BaCaAl (I4mm) was studied in r2SCAN, where its DOS(E_F) equals 0.36 per eV per atom. Ti4Mn5Al (P4/mmm) was studied in r2SCAN, where its DOS(E_F) equals 0.80 per eV per atom. LaNi₃Cu₂ (P6/mmm) was studied in r2SCAN, where its DOS(E_F) equals 0.56 per eV per atom. Pd₅AuGe (P4/mmm) was studied in r2SCAN, where its DOS(E_F) equals 0.36 per eV per atom. Within r²SCAN+rVV10, Sr₂AuAs (Amm2) is found to have a DOS(E_F) of 0.076 per eV per atom. Within r2SCAN, SrCa₂Si₆ (C2/m) is found to have a DOS(E_F) of 0.16 per eV per atom. Within r2SCAN, TiNb₂Ir₃ (Cmmm) is found to have a DOS(E_F) of 0.83 per eV per atom. MgPt₇In₂P₂ (I4/mmm) was studied in r2SCAN, where its DOS(E_F) equals 0.36 per eV per atom.